Calculated properties

Calculations on Ru3Ir2Co7 (P3m1) with DFT-r2SCAN yield an electronic DOS in a window of about ±0.4 eV centered on the Fermi energy of 0.992 states/eV per atom, a near-EF spin polarization of -24.15 % and a highest spin magnetic moment among all atomic sites of 1.995 μ_B.
Calculations on V2Pt2Se5Te3 (P3m1) (no spin) with DFT (LDA) yield a computed band gap Eg of 0.00 eV.
Calculations on TeO2 (C2/c) (+1.5% shear strain between [100] and [010]) with mBEEF yield an orientationally averaged effective hole mass (harmonic average) of 1.133 m₀.
With DFT-PBEsol, we obtain for K2PdTe2 (Cmc2_1) a formation energy per atom of -0.77 eV atom⁻¹.